Simulation summary

| Formula | Space group | System | Theory | Solution energy of Sb on the Te site [eV] | Heat of solution of antimony on the tellurium sublattice at the solubility limit [eV] | Relaxation volume of Sb on the Te site [Å³] |
|---|---|---|---|---|---|---|
| GeTe | R-3m | dilute Sb impurity | DFT-r2SCAN | 0.23 | 0.41 | -12.2 |